First-principles data

BaY4Si5O17 (space group #11) | r2SCAN | compression modulus 118 GPa
Ba2SrSnO (space group Imma) | HSE06 | calculated band gap including spin-orbit coupling 0.00 eV
BaRuN3 (space group Cmcm) | r2SCAN | real part of the dielectric constant at a wavelength of 633 nm -2.7 | imaginary part of the dielectric constant at a wavelength of 633 nm 14
In2UTe3 (space group #12) | r2SCAN+rVV10 | maximum ρλ over the transport axes 110 ×10⁻¹⁶ Ω m² | transport spin polarisation -6 %
SrCa2Ir (space group #62) | r2SCAN | width of the hyperbolic region 0.00 eV | absorptive part ε2 of the interband dielectric function averaged from 800 to 2500 nm 24
HfRhPtAu (space group #119) | r2SCAN | partial DOS of Hf 5d states at EF per eV and Hf atom 0.38 | partial DOS of Rh 4d states at EF per eV and Rh atom 0.45 | partial DOS of Pt 5d states at EF per eV and Pt atom 0.20 | partial DOS of Au 5d states at EF per eV and Au atom 0.089
Ca2Ga2SiO6(OH)2 (space group #121) | r2SCAN | electron effective mass m* 0.47 mₑ
Ir2VGa (space group #139) | r2SCAN | magnitude of CQ(Ga) 4.69 MHz | Ga NQR frequency ν_NQR (highest line) 2.34 MHz